{"formula": "(001)-oriented SrRuO₃/P4mm-PbZr₀.₅Ti₀.₅O₃/SrRuO₃ heterostructure with SrO-terminated electrodes under short-circuit boundary conditions", "case": "17 cation planes thick, ending in (Zr,Ti)O2, ordered alloy, cubic perovskite SrRuO3 strained to fit the film, abrupt single-domain model", "xc": "PBEsol with a finer k-mesh on r2SCAN+rVV10 geometries", "remark": "the same calculation in HSE06 missed its lab check; sensitive to spin; a band edge is near the Fermi level in r2SCAN+rVV10, so carriers may spill into the film", "Φn (P pointing away from the interface) [eV]": 1.81, "electron Schottky barrier height with polarization pointing toward the interface [eV]": 0.00, "φBp at the interface where P points from the electrode into the film [eV]": 0.62, "Φp (P pointing toward the interface) [eV]": 2.43}
{"formula": "a shorted capacitor of tetragonal (P4mm) KNbO3 (001) between SrO-ended SrRuO3(001) electrodes", "case": "17 cation planes thick, ending in NbO2, cubic perovskite SrRuO3 strained to fit the film, abrupt single-domain model", "xc": "r2SCAN+rVV10", "remark": "the same calculation in HSE06 missed its lab check; carriers spilled into the film in r2SCAN+rVV10, so barriers and fields reflect a pinned band edge, not the interface", "Φn (P pointing away from the interface) [eV]": 0.12, "electron Schottky barrier height with polarization pointing toward the interface [eV]": -0.51, "φBp at the interface where P points from the electrode into the film [eV]": 1.85, "Φp (P pointing toward the interface) [eV]": 2.49}